r²SCAN + SOC predicts that Na4Y3ScS8 [R-3m] has a SO split-off energy of 0.10 eV, a valence-band spin splitting of 0.00 meV, a linear-in-k valence-band spin-splitting parameter of 0.00 eV Å, a magnitude of the conduction-band spin splitting of 0.00 meV and a conduction band spin splitting parameter αc of 0.00 eV Å.
r²SCAN gives CaPd6Sn4 [P-6m2] a G-modulus of 22.2 GPa, a Young's modulus of 62.6 GPa, a Poisson's ratio σ of 0.41, a density of 9.05 g cm⁻³, a bulk modulus of elasticity of 117 GPa and an elastic anisotropy (universal index) of 0.37.
r²SCAN gives CuNi6S8 [R-3] a ⟨q_Bader⟩(Cu) of 0.60 e, a ⟨q_Bader⟩(Ni) of 0.64 e and a ⟨q_Bader⟩(S) of -0.56 e.
r²SCAN gives AgCrZrSe4 [Imma] a bulk modulus divided by modulus of rigidity of 3.31, a longitudinal wave velocity of 4.09 km s⁻¹, a shear wave velocity of 1.90 km s⁻¹, a Debye sound velocity vD of 2.14 km s⁻¹, a characteristic Debye temperature Θ of 221 K and a κL,min of 0.53 W/(m K).
r²SCAN gives Ti4Rh5Pt4 [I4/m] an enthalpy of formation of -0.84 eV per atom.
r²SCAN predicts that Sc4InC2As [P-6m2] has a plasma frequency of 4.62 eV, an rms electron group velocity at EF of 6.87 ×10⁵ m/s, a resistivity–mean free path product (ρλ) of 19.2 ×10⁻¹⁶ Ω m², a minimum plasma frequency of 0.13 eV, a maximum plasma frequency of 5.66 eV and a ρλ along the most favorable axis of 12.8 ×10⁻¹⁶ Ω m².
r²SCAN predicts that Mg12RuZn6 [R-3] has a 15 component of the elastic stiffness tensor in Voigt notation of 9.7 GPa.
r²SCAN+rVV10 predicts that Cu5Si2Te7 [C2] has a nearest-neighbour bond length d(Cu–Te) of 2.53 Å and a nearest-neighbour bond length d(Si–Te) of 2.54 Å.
r²SCAN gives V2MnPd8 [C2/m] a total magnetic moment per atom of 0.06 μ_B/atom.
r²SCAN predicts that RbGaH3 [Imm2] has a number of electrons in occupied 1s states per H atom of 1.2 and a H 1s-band center vs. VBM (occupied states) of -2.65 eV.
r²SCAN gives DyFe4Al8 [I4/mmm] a Dy 5d projected DOS at the Fermi level (states/eV per Dy atom) of 0.52, a Fe 3d projected DOS at the Fermi level (states/eV per Fe atom) of 0.89 and an Al 3p projected DOS at the Fermi level (states/eV per Al atom) of 0.19.
r²SCAN predicts that Cu2PuO2(PO4)2 [C2/m] has a 44 component of the elastic stiffness tensor in Voigt notation of 33.7 GPa, a 55 component of the elastic stiffness tensor in Voigt notation of 24.5 GPa, a 66 component of the elastic stiffness tensor in Voigt notation of 52.5 GPa, a 15 component of the elastic stiffness tensor in Voigt notation of -12.9 GPa, a 25 component of the elastic stiffness tensor in Voigt notation of -25.4 GPa and a 35 component of the elastic stiffness tensor in Voigt notation of -39.4 GPa.
r²SCAN predicts that MgCo4Ga5 [P4/mmm] has a ⟨q_Bader⟩(Mg) of 1.52 e, a ⟨q_Bader⟩(Co) of -0.32 e and a ⟨q_Bader⟩(Ga) of -0.05 e.
HSE gives KZn2UCl8 [R-3] a calculated band gap Eg of 3.23 eV.
r²SCAN predicts that ScPt2Al [Pmmm] has a number of electrons in occupied 3d states per Sc atom of 1.8, an occupied Sc 3d band center relative to the Fermi level of -2.62 eV, a number of electrons in occupied 5d states per Pt atom of 9.0, an occupied Pt 5d band center relative to the Fermi level of -4.09 eV, a number of electrons in occupied 3p states per Al atom of 2.3 and an occupied Al 3p band center relative to the Fermi level of -4.95 eV.
r²SCAN predicts that Y2IrPdIn4 [Amm2] has an ε2^inter(3 eV) of 14 and an ε2^inter(5 eV) of 7.6.
r²SCAN gives GdPaRh2 [P21/m] a number of electrons in occupied 5f states per Pa atom of 1.6, an occupied Pa 5f band center relative to the Fermi level of -2.13 eV, a number of electrons in occupied 4d states per Rh atom of 8.2 and an occupied Rh 4d band center relative to the Fermi level of -3.11 eV.
r²SCAN predicts that Tl2Ta2(HP5O16)(PO4)2 [P21/m] has an electron effective mass mn* (density of states) of 5.8 m₀, a CB effective density of states at 300 K of 3.5e+20 cm^-3, a spacing of the two lowest CBs of 0.00 eV, a mh* of 5.8 m₀, a m*_DOS,h of 5.4 m₀ and a NV (300 K) of 3.1e+20 cm^-3.
r²SCAN predicts that SrCu6Sn2 [P4/mmm] has a DOS(EF) (with SOC) of 0.30 per eV per atom.
r²SCAN predicts that NaAgCO3 [C2/c] has a me* (7° from a*) of 1.1 m₀, a me* (7° from [001]) of 2.6 m₀ and an electron effective mass along b of 2.7 m₀.
r²SCAN+rVV10 gives Sr3AuN [Pm-3m] a ⟨q_Bader⟩(Sr) of 1.31 e, a ⟨q_Bader⟩(Au) of -1.91 e and a ⟨q_Bader⟩(N) of -2.03 e.
r²SCAN predicts that Ba4Cu3ScO9 [Pm-3n] has a Ba 5d projected DOS at the Fermi level (states/eV per Ba atom) of 0.006, a Cu 3d projected DOS at the Fermi level (states/eV per Cu atom) of 0.23, a Sc 3d projected DOS at the Fermi level (states/eV per Sc atom) of 0.034 and an O 2p projected DOS at the Fermi level (states/eV per O atom) of 0.084.
r²SCAN predicts that Pb2OSe [Pnma] has a number of electrons in occupied 6s states per Pb atom of 1.8, a Pb 6s-band center vs. VBM (occupied states) of -6.77 eV, a number of electrons in occupied 6p states per Pb atom of 1.2, a Pb 6p-band center vs. VBM (occupied states) of -2.51 eV, a number of electrons in occupied 2p states per O atom of 4.9 and an O 2p-band center vs. VBM (occupied states) of -2.31 eV.
r²SCAN+rVV10 predicts that SrCuThSe4 [P21/m] has a number of electrons in occupied 3d states per Cu atom of 9.7, an occupied Cu 3d band center relative to the Fermi level of -2.83 eV, a number of electrons in occupied 6d states per Th atom of 2.4, a number of electrons in occupied 5f states per Th atom of 0.6, an occupied Th 5f band center relative to the Fermi level of -2.26 eV and a number of electrons in occupied 4p states per Se atom of 4.7.